We ran BLYP on In4N3Sb (R3m) and found that its DOS near EF (about ±0.2 eV) is 0.188 states/eV per atom.
We ran WC on Au2Ge2BiSb (Pm) (ε_[001] = -0.5%, uniaxial) and found that its DOS near EF (about ±0.2 eV) is 0.452 states/eV per atom.
We ran DFT (LDA) on AlLa2 (P4/mmm) (at the lattice parameters of MgLa2) and found that its DOS near EF (about ±0.2 eV) is 1.155 states/eV per atom.
When AgCu2AsTe4 (I-42m) is calculated with optB88-vdW, the DOS near EF (about ±0.2 eV) is 0.291 states/eV per atom.
When hexagonal niobium diboride ([11-20], [0001] shear strain component = +1.2%) is calculated with MS-B86bl, the DOS near EF (about ±0.2 eV) is 0.337 states/eV per atom, the Fermi-surface average of vF is 8.382 10⁵ m/s, the E_strain is 0.983 meV per atom and the tangential stress is 2.806 GPa.
When ordered Sr0.5Ca0.5HgSn (P3m1) is calculated with HSE12s, the DOS near EF (about ±0.2 eV) is 0.096 states/eV per atom, the arithmetic mean of the Voigt and Reuss shear moduli is 28.90 GPa, the Young's modulus E in the Hill approximation is 70.86 GPa, the second-order elastic constant C11 is 91.92 GPa, the second-order elastic constant C12 is 40.20 GPa and the second-order elastic constant C13 is 22.97 GPa.
When Ta3Cr5 (P4/mmm) is calculated with DFT-PBEsol, the DOS near EF (about ±0.2 eV) is 0.612 states/eV per atom, the arithmetic mean of the Voigt and Reuss shear moduli is 85.41 GPa, the Young's modulus E in the Hill approximation is 229.4 GPa, the second-order elastic constant C11 is 425.6 GPa, the second-order elastic constant C12 is 147.3 GPa and the second-order elastic constant C13 is 162.0 GPa.
When SrRuSi3 (I4mm) is calculated with AM05, the DOS near EF (about ±0.2 eV) is 0.445 states/eV per atom.
We ran DFT (LDA) on GaAl4N2As3 (R3m) ((0001) biaxial strain, ε = +1.5%) and found that its DOS near EF (about ±0.2 eV) is 0.052 states/eV per atom, its E_strain is 4.382 meV per atom and its avg. in-plane stress (+ = tension) is 2.699 GPa.
We ran vdW-DF2 on TiS (titanium monosulfide) (P6_3/mmc) (ε_[1-100] = -2.4%, uniaxial) and found that its DOS near EF (about ±0.2 eV) is 0.771 states/eV per atom, its Fermi-surface average of vF is 2.357 10⁵ m/s, its E_strain is 2.945 meV per atom and its stress along the uniaxial loading direction (positive for tension) is -2.800 GPa.
When Fe4Ir (I4/m) (ε_[110] = +3%, uniaxial) is calculated with hybrid DFT (HSE06), the DOS near EF (about ±0.2 eV) is 0.352 states/eV per atom, the spin polarisation in the vicinity of the Fermi level is -35.69 %, the maximum atom-resolved spin moment is 3.227 μ_B, the E_strain is 5.208 meV per atom and the stress along the uniaxial loading direction (positive for tension) is 4.321 GPa.
We ran DFT-PBEsol on ReFe2Ni (P4/mmm) (pressurized to 2.5 GPa) (remark: doubtful: it relaxed to a cell whose proportions differ from the given one's by over 8%) and found that its DOS near EF (about ±0.2 eV) is 0.996 states/eV per atom, its Fermi-surface average of vF is 2.643 10⁵ m/s, its spin polarisation in the vicinity of the Fermi level is 15.53 % and its maximum atom-resolved spin moment is 0.612 μ_B.